transition-state theory on r2SCAN+rVV10 predicts that the reaction C8H18O3P* + H2O → OctPO3H2 + OH* at a full inhibitor layer of octylphosphonic acid (bound by OctPO3H2 → PC8H18O3* + ½ H2; 5.4 per nm²) on bare (111) face of copper (lateral cell area 1.48 nm², under 10 Pa of gas) (remark: this method missed its lab check on layers' densities and losses; a higher saddle may lie on the way; an unconfirmed saddle; other bonds change too; with estimated vibrations) has a log10 of the reaction probability per collision (250 °C) of -10.8.
transition-state theory on rev-vdW-DF2//r2SCAN+rVV10 predicts that the reaction AlH3(NMe3) → AlH3* + NMe3 (AlH3(NMe3) = trihydrido(trimethylamine)aluminium) at a full inhibitor layer of (dimethylamino)trimethylsilane (bound by SiMe3(NMe2) + H* → SiC3H9* + C2H7N; 0.7 per nm²) on SiOCH model surface of methylated a-SiO2 (2.8 Si-CH3/nm², 1.4 OH/nm²) (lateral cell area 1.45 nm², under 10 Pa of gas) (remark: not checked against measurements; no saddle was found; one patch of a glass that a learned potential made; the products lie above the transition state; the slab may have a lower form; with estimated vibrations) has a log10 of the reaction probability per collision (250 °C) of -7.5.
transition-state theory on rev-vdW-DF2//r2SCAN+rVV10 predicts that the reaction [C6H6N]* + NiCp2 → C5H5* + [C6H6N]Ni(C5H5) (NiCp2 = bis(cyclopentadienyl)nickel) at a full inhibitor layer of aniline (bound by aniline → C6H6N* + ½ H2; 4.5 per nm²) on bare TiN(100) (1.78 nm² cell, gas at 10 Pa) (remark: not checked against measurements; a structure isn't fully relaxed; from a constrained structure, not a true saddle; with estimated vibrations) has a log10 of the reaction probability per collision (250 °C) of -45.2.
transition-state theory on r2SCAN+rVV10 predicts that the reaction MoF6 → MoF6* (between the inhibitors) at a full inhibitor layer of trimethoxy(propyl)silane (bound by Si(nPr)(OMe)3 → SiC5H13O2* + CH2O* + ½ H2; 2.0 per nm²) on bare Mo(110) (1.54 nm² cell, gas at 10 Pa) (remark: not checked against measurements; from a constrained structure, not a true saddle; the top may be a constrained point on the way into the layer; with estimated vibrations) has a log10 of the reaction probability per collision (400 °C) of 0.0.